Calculated properties

CdSiSb2 in I-42d by the study of doping limits (r2SCAN, against HSE06's band edges) → lowest Fermi level attainable by p-type doping, referenced to the VBM -0.04 eV, EC − EF at the n-type doping limit 0.19 eV